Computed values

Formula & Case & Theory & Remark & log10 of the rate constant in s⁻¹ from the adsorbed state at 100 °C & log10 of the rate constant in s⁻¹ from the adsorbed state at 200 °C & log10 of the rate constant in s⁻¹ from the adsorbed state at 300 °C & log10 of the rate constant in s⁻¹ from the adsorbed state at 400 °C \\
\hline
α-cristobalite SiO2(101) with 4.9 single silanols per nm² & reaction O-Sn(NMe2)3* + H2O + H2O → O-Sn(NMe2)2(OH)* + HNMe2 + H2O (co-reactant's ligand exchange; following O-H* + Sn(NMe2)4 → O-Sn(NMe2)3* + HNMe2; the grafted Sn is bonded to one O of the surface), 1.63 nm² cell & transition-state theory on ωB97M-V//r2SCAN+rVV10 with a CCSD(T) cluster correction & r2SCAN+rVV10 missed its lab check on barriers; the products lie above the transition state & 8.5 & 9.2 & 9.6 & 9.9 \\